Simulation summary

When a Ga atom (bonded to 3 O at 1.81 to 1.90 Å and 1 N at 2.03 Å; 5.4 Å from the defect's centre; 1.2 Å into the amorphous SiO2 from the interface at the N face (000-1) of GaN) at interstitial H (charge +1; 2.4 Å into the amorphous SiO2 from the interface at the N face (000-1) of GaN) in a stack of GaN/SiO2 heterostructure formed on the polar surfaces of GaN is calculated with r²SCAN ΔSCF on HSE06 geometries (remark: atoms' shifts narrowly missed their lab check; one small model of the interface), the XPS binding-energy shift of Ga 2p from the same atom's defect-free value is 0.41 eV.

We ran r²SCAN ΔSCF on a Ga atom (neighbours O at 1.79, 1.84 and 1.85 Å; H at 1.63 Å; nearest metal In at 3.11 Å; 1.63 Å from the defect) at an O vacancy holding one H (charge +1; as H on metal; the missing O was bonded to 2 In and 1 Ga; nearest metals Ga at 2.0 Å, In at 2.4 Å, In at 2.7 Å, In at 3.1 Å and In at 3.3 Å) in amorphous phase of In-Ga-Zn-O with 10:1:1 cation stoichiometry (remark: not checked against measurements; a learned potential made the glass; without the cell's charged background, about 0.2 eV higher per unit of positive charge) and found that its Ga 2p core-level binding energy shift relative to the Ga average in the defect-free film is 0.07 eV.

We ran HSE06 ΔSCF on r²SCAN geometries on the nearest metal to an H on metal at an O vacancy holding two H (charge 0) in amorphous InGaZnO4 with a low mass density of 4.75 g cm⁻³ (remark: not checked against measurements; a learned potential made the glass) and found that its site-averaged Ga 2p CLS (6 Ga sites, site BE minus mean Ga BE in the defect-free film) is -0.04 eV, its lowest Ga 2p chemical shift from the mean gallium binding energy in the defect-free film (6 sites where the atom is gallium) is -0.25 eV, its Ga 2p chemical shift with respect to the average Ga 2p binding energy in the defect-free film, highest of 6 sites where that atom is gallium is 0.30 eV, its 1-sigma scatter of the Ga 2p core-electron binding energy shift (ΔCEBE) across 6 sites where the atom concerned is gallium is 0.21 eV, its site-averaged In 3d CLS (5 In sites, site BE minus mean In BE in the defect-free film) is 0.07 eV and its lowest In 3d chemical shift from the mean indium binding energy in the defect-free film (5 sites where the atom is indium) is -0.16 eV.

We ran r²SCAN ΔSCF on a Ga atom (neighbours O at 1.76, 1.83, 1.86 and 1.90 Å; nearest metal Ga at 2.71 Å; 3.0 Å from the defect) at an O vacancy (charge +2; the missing O was bonded to 3 Ga; nearest metals Ga at 2.1 Å, Ga at 2.4 Å, Ga at 3.0 Å, Ga at 3.2 Å and Ga at 3.5 Å) in amorphous Ga2O3 (remark: not checked against measurements; a learned potential made the glass; the structure isn't a minimum in HSE06; includes a lasting rearrangement of the glass; without the cell's charged background, about 0.2 eV higher per unit of positive charge) and found that its Ga 2p core-level binding energy shift relative to the Ga average in the defect-free film is 0.40 eV.

When Ga on Si's site next to Ge on Si's site in alpha-quartz SiO2 in P3221 (charge -1, atom: Ga with 4 O at 1.81 to 1.83 Å, part of the defect) is calculated with r²SCAN ΔSCF (remark: such values missed their lab check, which had only other elements), the Ga 2p XPS chemical shift vs. Ga on the Si site (q = -1) is 0.04 eV, the initial-state contribution to the Ga 2p core-level shift relative to substitutional Ga on the Si site in charge state -1 is 0.09 eV and the core-hole screening contribution to the Ga 2p binding-energy shift with respect to substitutional Ga_Si with charge -1 is -0.05 eV.

When a Ga atom (bonded to 3 O at 1.82 to 1.94 Å and 1 In at 2.59 Å; 1.5 Å from the defect's centre; 2.4 Å into the amorphous InGaZnO4 from the interface) at an O vacancy (charge 0; 1.3 Å into the amorphous InGaZnO4 from the interface) in a stack of amorphous SiO2 on amorphous InGaZnO4 is calculated with HSE06 ΔSCF (remark: atoms' shifts narrowly missed their lab check; one small model of the interface; includes a wider rearrangement of the stack), the gallium 2p binding energy minus its average over the interior of the amorphous InGaZnO4 lacking the defect is -0.98 eV.

We ran LAK ΔSCF on r²SCAN geometries on a Ga atom (neighbours O at 1.86, 1.87, 1.88 and 1.93 Å; nearest metal Ga at 2.89 Å; 2.59 Å from the defect) at an O vacancy (charge +2; the missing O was bonded to 1 In and 2 Ga; nearest metals Ga at 2.0 Å, In at 2.4 Å, Ga at 2.6 Å, Zn at 2.6 Å and In at 3.2 Å) in amorphous phase of In-Ga-Zn-O with 1:2:1 cation stoichiometry (remark: not checked against measurements; a learned potential made the glass; includes a lasting rearrangement of the glass; without the cell's charged background, about 0.2 eV higher per unit of positive charge) and found that its Ga 2p core-level binding energy shift relative to the Ga average in the defect-free film is 0.60 eV.

When a Ga atom (with a share of the trapped electrons; neighbours O at 1.88, 1.88 and 1.92 Å; nearest metal In at 2.68 Å; 1.49 Å from the defect) at an O vacancy (charge 0; the missing O was bonded to 2 In and 2 Ga; nearest metals Ga at 1.5 Å, In at 1.9 Å, In at 2.3 Å, Ga at 2.5 Å and Ga at 3.4 Å) in amorphous indium gallium oxide with an atomic In:Ga ratio of 1:2 is calculated with LAK ΔSCF on r²SCAN geometries (remark: not checked against measurements; a learned potential made the glass), the Ga 2p core-level binding energy shift relative to the Ga average in the defect-free film is -0.82 eV.

When a Ga atom (bonded to 3 As at 2.39 to 2.42 Å; 3.1 Å from the defect's centre; 6.1 Å into the In0.5Ga0.5As from the interface) at an As vacancy (charge +1; 7.9 Å into the In0.5Ga0.5As from the interface) in a stack of Al2O3 on cation-terminated In0.5Ga0.5As(001) is calculated with HSE06 ΔSCF (remark: atoms' shifts narrowly missed their lab check; one small model of the interface; the alloy is an ordered stand-in), the E_B(Ga 2p) − ⟨E_B⟩(Ga 2p inside defect-free In0.5Ga0.5As) is 0.71 eV.

We ran HSE06 ΔSCF on r²SCAN geometries on a Ga atom (neighbours O at 1.81, 1.84, 1.86 and 1.90 Å; nearest metal Zn at 2.83 Å) in amorphous gallium zinc oxide with an atomic Ga:Zn ratio of 2:1 (defect-free, melt-quenched sample 1) (remark: not checked against measurements; a learned potential made the glass) and found that its Ga 2p core-level binding energy shift relative to the Ga average in the defect-free film is -0.21 eV.

We ran PBEsol ΔSCF on r²SCAN geometries on Ga substituting for Hf neighboring F substituting for O in HfZrO4 in Pc (polar orthorhombic phase, Hf and Zr in alternate (001) planes, charge 0, on the O site with 2 Hf at 2.04 to 2.13 Å and 1 Zr at 2.17 Å, atom: Ga with 6 O at 1.91 to 2.44 Å and 1 F at 2.42 Å, part of the defect) (remark: such values missed their lab check, which had only other elements) and found that its Ga 2p XPS chemical shift vs. Ga on the Hf site (q = -1) is 0.30 eV.

We ran r²SCAN ΔSCF on F at an interstitial site neighboring a substitutional Ga dopant in Si (charge 0, atom: Ga with 1 F at 1.99 Å and 3 Si at 2.35 to 2.36 Å, part of the defect) (remark: such values missed their lab check, which had only other elements; one k-point can split like atoms by about 0.3 eV) and found that its Ga 2p XPS chemical shift vs. Ga on the Si site (q = -1) is 1.05 eV, its initial-state contribution to the Ga 2p core-level shift relative to substitutional Ga on the Si site in charge state -1 is 0.78 eV and its core-hole screening contribution to the Ga 2p binding-energy shift with respect to substitutional Ga_Si with charge -1 is 0.27 eV.

We ran r²SCAN ΔSCF on a Ga atom (with a share of the trapped electrons; neighbours O at 1.85, 1.89 and 1.97 Å; nearest metal In at 2.64 Å; 1.71 Å from the defect) at an O vacancy (charge 0; the missing O was bonded to 3 In and 1 Ga; nearest metals Ga at 1.7 Å, In at 2.2 Å, In at 2.5 Å, In at 2.6 Å and Zn at 3.1 Å) in amorphous phase of In-Ga-Zn-O with 1:3:2 cation stoichiometry (remark: not checked against measurements; a learned potential made the glass) and found that its Ga 2p core-level binding energy shift relative to the Ga average in the defect-free film is -0.77 eV.

We ran r²SCAN ΔSCF on As substituting for N in GaN (charge 0, atom: Ga with 3 N at 1.94 Å and 1 As at 2.25 Å, 2.3 Å from the defect) (remark: such values missed their lab check, which had only other elements) and found that its change in gallium 2p binding energy from its perfect-crystal value is -0.14 eV, its Ga 2p initial-state CLS vs. defect-free bulk is 0.11 eV and its ΔE_B(Ga 2p) due to final-state effects (vs. the pristine host) is -0.25 eV.

When a Ga atom (neighbours O at 1.87, 1.88, 1.94, 1.96 and 2.09 Å; nearest metal Zn at 2.98 Å) in amorphous phase of In-Ga-Zn-O with 1:1:4 cation stoichiometry (defect-free, melt-quenched sample 1) is calculated with HSE06 ΔSCF on r²SCAN geometries (remark: not checked against measurements; a learned potential made the glass), the Ga 2p core-level binding energy shift relative to the Ga average in the defect-free film is -0.04 eV.

We ran LAK ΔSCF on r²SCAN geometries on a Ga atom (with a share of the trapped electrons; neighbours O at 1.91, 1.99 and 2.05 Å; nearest metal In at 3.09 Å; 1.56 Å from the defect) at an O vacancy holding one H (charge -1; as H on metal; the missing O was bonded to 3 In and 1 Ga; nearest metals Ga at 1.6 Å, In at 2.2 Å, In at 2.4 Å, In at 2.5 Å and Ga at 3.4 Å) in amorphous phase of In-Ga-Zn-O with 2:1:2 cation stoichiometry (remark: not checked against measurements; a learned potential made the glass; the structure isn't a minimum in HSE06; it may ionize in a larger cell; metals trap two of the electrons, and in HSE06 such forms are almost never as stable as charge +1; without the cell's charged background, about 0.2 eV higher per unit of positive charge) and found that its Ga 2p core-level binding energy shift relative to the Ga average in the defect-free film is -0.63 eV.

When a metal with a share of the trapped electrons at an O vacancy (charge 0) in amorphous indium gallium oxide with an atomic In:Ga ratio of 3:1 is calculated with LAK ΔSCF on r²SCAN geometries (remark: not checked against measurements; a learned potential made the glass; some sites may ionize in a larger cell), the site-averaged Ga 2p CLS (9 Ga sites, site BE minus mean Ga BE in the defect-free film) is -0.49 eV, the lowest Ga 2p chemical shift from the mean gallium binding energy in the defect-free film (9 sites where the atom is gallium) is -1.01 eV, the Ga 2p chemical shift with respect to the average Ga 2p binding energy in the defect-free film, highest of 9 sites where that atom is gallium is -0.12 eV and the 1-sigma scatter of the Ga 2p core-electron binding energy shift (ΔCEBE) across 9 sites where the atom concerned is gallium is 0.26 eV.

When a Ga atom (with a share of the trapped electrons; neighbours O at 1.84, 1.86 and 1.91 Å; nearest metal Ga at 2.59 Å; 1.44 Å from the defect) at an O vacancy (charge 0; the missing O was bonded to 2 Ga and 1 Zn; nearest metals Ga at 1.4 Å, Ga at 1.6 Å, Zn at 1.7 Å, Zn at 3.3 Å and Zn at 3.4 Å) in amorphous gallium zinc oxide with an atomic Ga:Zn ratio of 1:5 is calculated with r²SCAN ΔSCF (remark: not checked against measurements; a learned potential made the glass), the Ga 2p core-level binding energy shift relative to the Ga average in the defect-free film is 0.05 eV.

When a Ga atom (neighbours O at 1.83, 1.84, 1.84 and 1.91 Å; nearest metal Zn at 3.03 Å; 2.52 Å from the defect) at interstitial H (charge +1; as a hydroxyl; nearest metals Zn at 2.2 Å, Ga at 2.5 Å, Ga at 2.8 Å, Zn at 2.8 Å and In at 3.0 Å) in amorphous phase of In-Ga-Zn-O with 3:1:2 cation stoichiometry is calculated with HSE06 ΔSCF on r²SCAN geometries (remark: not checked against measurements; a learned potential made the glass; without the cell's charged background, about 0.2 eV higher per unit of positive charge), the Ga 2p core-level binding energy shift relative to the Ga average in the defect-free film is 0.27 eV.

We ran HSE06 ΔSCF on a Ga atom (bonded to 3 N at 1.87 to 1.89 Å; 2.7 Å from the defect's centre; 1.1 Å into the GaN from the interface at the Ga face (0001) of GaN) at an N vacancy (charge +1; 1.5 Å into the amorphous Si3N4 from the interface at the Ga face (0001) of GaN) in a stack of Si3N4 on the polar faces of GaN (remark: atoms' shifts narrowly missed their lab check; one small model of the interface; a bond of the stack has broken) and found that its XPS binding-energy shift of Ga 2p from the same atom's defect-free value is 0.80 eV.

When H at an interstitial site neighboring a missing As atom in CuAu-type InGaAs2 (In and Ga in alternate (001) planes (the real alloy is mostly random), charge +2, atom: Ga with 3 As at 2.40 to 2.41 Å, 3.1 Å from the defect) is calculated with PBEsol ΔSCF on r²SCAN geometries (remark: such values missed their lab check, which had only other elements; one k-point can split like atoms by about 0.3 eV), the change in gallium 2p binding energy from its perfect-crystal value is 0.78 eV.

We ran HSE06 ΔSCF on r²SCAN geometries on a metal with a share of the trapped electrons at interstitial H (charge -1; with two electrons trapped on metals) in amorphous gallium zinc oxide with an atomic Ga:Zn ratio of 1:2 (remark: not checked against measurements; a learned potential made the glass; without the cell's charged background, about 0.2 eV higher per unit of positive charge; some sites may ionize in a larger cell; some sites include a lasting rearrangement of the glass; most sites are probably less stable than at charge +1) and found that its site-averaged Ga 2p CLS (5 Ga sites, site BE minus mean Ga BE in the defect-free film) is -0.99 eV, its lowest Ga 2p chemical shift from the mean gallium binding energy in the defect-free film (5 sites where the atom is gallium) is -1.41 eV, its Ga 2p chemical shift with respect to the average Ga 2p binding energy in the defect-free film, highest of 5 sites where that atom is gallium is -0.65 eV, its site-averaged Zn 2p CLS (9 Zn sites, site BE minus mean Zn BE in the defect-free film) is -0.25 eV, its lowest Zn 2p chemical shift from the mean zinc binding energy in the defect-free film (9 sites where the atom is zinc) is -0.56 eV and its Zn 2p chemical shift with respect to the average Zn 2p binding energy in the defect-free film, highest of 9 sites where that atom is zinc is 0.27 eV.

We ran LAK ΔSCF on r²SCAN geometries on a Ga atom (with a share of the trapped electrons; neighbours O at 1.90, 1.93 and 2.06 Å; nearest metal Zn at 2.67 Å; 3.5 Å from the defect) at an O vacancy holding one H (charge -1; as H on metal; the missing O was bonded to 2 Ga and 1 Zn; nearest metals Ga at 1.6 Å, Zn at 2.0 Å, In at 3.0 Å, Zn at 3.2 Å and Zn at 3.4 Å) in amorphous phase of In-Ga-Zn-O with 1:1:2 cation stoichiometry (remark: not checked against measurements; a learned potential made the glass; it may ionize in a larger cell; metals trap two of the electrons, and in HSE06 such forms are almost never as stable as charge +1; includes a lasting rearrangement of the glass; without the cell's charged background, about 0.2 eV higher per unit of positive charge) and found that its Ga 2p core-level binding energy shift relative to the Ga average in the defect-free film is -1.07 eV.

We ran LAK ΔSCF on r²SCAN geometries on a Ga atom (neighbours O at 1.80, 1.86 and 1.87 Å; H at 1.70 Å; nearest metal In at 2.95 Å; 1.7 Å from the defect) at an O vacancy holding one H (charge +1; as H on metal; the missing O was bonded to 2 In, 1 Ga and 1 Zn; nearest metals Ga at 2.0 Å, In at 2.3 Å, In at 2.5 Å, Zn at 2.5 Å and In at 3.4 Å) in amorphous In-Ga-Zn oxide (In:Ga:Zn = 5:1:3) (remark: not checked against measurements; a learned potential made the glass; without the cell's charged background, about 0.2 eV higher per unit of positive charge) and found that its Ga 2p core-level binding energy shift relative to the Ga average in the defect-free film is 0.26 eV.